DFT results

amorphous SiO2 with 4.1 F per nm², etch step (*O)2SiF2 + CF3(g) → (*O)SiF2(CF3) + *O• (CF3• breaking the Si-O back bond, from the Si side), at a site with one Si that starts bonded to F at 1.56, F at 1.58, O at 1.60 and O at 1.61 Å, whose 1.61 Å bond breaks, 1.45 nm² cell | HSE06-D3(BJ)//r2SCAN+rVV10 (remark: one edge is a state of the slab's back; one patch of a glass that a learned potential made; one site of one small amorphous model; the surface is metastable, as it has a lower form) | theoretical thin-slab energy gap before the reaction step, taking surface states into account: 7.63 eV | vacuum-aligned HOMO level of the starting slab: -9.82 eV | lowest unoccupied orbital energy of the initial slab on the absolute vacuum scale: -2.19 eV | theoretical thin-slab bandgap (transition state, surface states included): 2.48 eV | theoretical band gap of the thin slab with adsorbed products, including surface states: 3.35 eV
Si(100)-(2×1), with one H on each dimer atom, etch step (*Si)2(*SiH)SiF + HF(g) + H2O(g) → (*Si)2SiF2 + *SiH2 + H2O(g) (HF breaking the Si-Si dimer bond, with H2O as the proton's relay; doped with As; As in place of a subsurface Si, two bonds from the site), 1.18 nm² cell | HSE06-D3(BJ)//r2SCAN+rVV10 (remark: a state is metallic, and so sensitive to the k-mesh; for very heavy doping, and the dopant's effect is uncertain by about 0.1 eV; its electronic state is in doubt; its k-points omit Γ, so the gap may be too wide) | theoretical electronic band gap of the thin slab model at the end of the step, including surface states, with any evolved gas removed: 0.06 eV